Simulation summary

Cu2SiS4 [I-42m] was studied in PBEsol, where its volume per atom equals 18.3 Å^3/atom.

B7P4Sb3 [R3m] was studied in HSE06, where its theoretical smallest direct gap equals 1.777 eV.

Within r2SCAN, LaSbS [P4/nmm] is found to have a power reflection coefficient at 589 nm of 35.19 %, a n at 193 nm of 1.982 and an imaginary refractive index (193 nm) of 2.086.

Within PET-MAD-S 1.6 (machine-learned potential), osmium gallium oxide (OsGaO4) [P2_1/c] (-1% biaxial strain in the (100) plane) is found to have a ΔE vs. the undeformed cell of 2.686 meV atom⁻¹ and a mean in-plane stress σ_∥ (positive = tensile) of -4.253 GPa.

Within PET-OMAD-S (machine-learned potential), Cd2Hg2SSe3 [P3m1] is found to have an elastic tensor component C44 of 12.31 GPa, a Poisson's ratio (Voigt–Reuss–Hill average) of 0.377, a speed of sound (longitudinal, polycrystalline) of 3.246 km s⁻¹, a transverse sound velocity v_t of the polycrystalline aggregate of 1.445 km s⁻¹ and a θ_D from elastic constants of 160.6 K.

Within HISS, CBr4N2S3 [Pna2_1] (at 2 GPa) is found to have a theoretical band gap of 2.47 eV.

Ca2GaSe4 [P21/c] was studied in r2SCAN (remark: without LO-TO splitting), where its highest phonon wavenumber at q = 0 (without LO–TO splitting) equals 285 1/cm.

hafnium platinum oxide (HfPtO4) [Cmmm] was studied in PBEsol (remark: doubtful), where its harmonic average of the effective mass of holes over crystal directions equals 1.123 m_0.

NbW4Mo2 intermetallic [Cm] (-1.5% biaxial strain in the (001) plane) was studied in r2SCAN, where its volume per atom equals 15.9 Å^3/atom.

NaGeBiTe3 [P3m1] (-1% uniaxial strain along [0001]) was studied in PBEsol, where its m_e* equals 0.16 m_0.

Cd3Zn3Se5Te [P3m1] (-0.8% biaxial strain in the (0001) plane) was studied in PBEsol, where its ΔE vs. the undeformed cell equals 1.230 meV atom⁻¹ and its mean in-plane stress σ_∥ (positive = tensile) equals -0.778 GPa.

Ag2Sb2MnSe6 [C2] (C2 order with 44% unlike pairs) was studied in r²SCAN+rVV10, where its theoretical band gap equals 0.00 eV.